{"formula": "N vacancy near the interface of SiO2 on Si3N4 (model 2)", "case": "3-coordinated site (all Si) in amorphous Si3N4, 2.2 Å away from interface 2", "xc": "HISS", "remark": "one site in one model; shallow levels aren't counted; the defect moves or rebonds away from this site", "lowest-formation-energy charge state with the Fermi level at the valence band edge of amorphous Si3N4 [e]": 3, "stable charge state at the CBM of amorphous Si3N4 [e]": -3}